r²SCAN with HSE06 band edges predicts that an interstitial argon atom in ordered Ga0.125Al0.875N (Cm) (alloy with ordered site occupancies) (remark: the carriers may be the host's own; a lower state may be missing; a further charge may be stable) has a lowest stable charge state of 0.00 e. rev-vdW-DF2 gives the reaction CH3CH2CH2CH* → CH3CH2CH2C* + H* on Co/Si-terminated CoSi2(110) a length of the breaking C-H bond in the transition state of 1.68 Å, an imaginary frequency of the transition state (magnitude, rigid slab) of 931 cm⁻¹, a q_Bader(ads) at the TS of -1.41 e and a ΔE_ZPE‡ for the forward reaction of -0.19 eV. rev-vdW-DF2 predicts that SiHCl2 adsorbed on the silicon-terminated (112) face of tetragonal MoSi2 already covered with 5.6 iodine atoms per square nanometer (slab area 1.24 × 10⁻¹⁴ cm² per cell) (remark: this method missed its lab check on clean surfaces; the surface itself rearranges; the layer rearranges into a higher form than its reference, and a lower one may exist; an adsorbed state may be short-lived; the search may have missed a lower arrangement of the layer) has an E_ads − E_ads(clean surface), positive if weaker of 1.06 eV. LAK ΔSCF on r²SCAN geometries gives an In atom (neighbours O at 2.10, 2.11 and 2.19 Å; H at 1.87 and 1.91 Å; nearest metal In at 3.16 Å; 1.87 Å from the defect) at an O vacancy holding two H (charge 0; as two H on metals; the missing O was bonded to 4 In; nearest metals In at 2.1 Å, In at 2.2 Å, In at 2.4 Å, In at 2.9 Å and In at 3.9 Å) in In2O3 in the amorphous state (remark: not checked against measurements; a learned potential made the glass) an In 3d binding energy relative to the average for indium in the defect-free film of 0.20 eV. HSE06 gives substitutional lanthanum on the molybdenum site in 2H-MoS2 (P63/mmc) (remark: not checked against measurements) a lowest stable charge state of -2 e. HSE06 predicts that the tungsten–yttrium complex (W_{Hf}–Y_{Hf}) in ordered Hf0.5Zr0.5O2 (Pc) (polar orthorhombic phase, Hf and Zr in alternate (001) planes, charge 0, spin 1/2, about C1 symmetry, nucleus: Zr with 7 O at 2.02 to 2.27 Å, 3.41 Å from the atom with the most spin) (remark: not checked against measurements; the sign means little, as η is near 1) has a quadrupolar coupling constant of ⁹¹Zr of 23.2 MHz and a ηQ of 0.90. RPBE predicts that Y diffusion along the coincidence interface of Rh(111) with Ti-terminated TiN(111) (matched at 16:13 surface cells, rotated by 13.9°, TiN strained by -0.4% and -0.4%) (remark: the same calculation in r2SCAN missed its lab check; an idealized interface) has a migration energy of the Y–vacancy pair on Rh sites along [-101] of 1.71 eV and a migration energy of the Y–vacancy pair on Rh sites along [1-21] of 1.71 eV. r2SCAN gives an aluminum self-interstitial in AlN (spin-polarized, total moment 1 μB at charge state 0 and 0 μB at charge state -1, not the lowest-energy structure but a metastable one at charge state -1) (remark: such values missed their lab check) a reorganisation energy λ for q = 0, starting at the q = -1 equilibrium geometry of 0.84 eV, a Huang–Rhys factor S for relaxation in charge state 0 from the geometry of charge state -1 of 18, an effective mode energy in charge state 0, one-dimensional 0/-1 configuration coordinate of 39 meV, a reorganisation energy λ for q = -1, starting at the q = 0 equilibrium geometry of 0.71 eV, a Huang–Rhys factor S for relaxation in charge state -1 from the geometry of charge state 0 of 15 and an effective mode energy in charge state -1, one-dimensional 0/-1 configuration coordinate of 39 meV.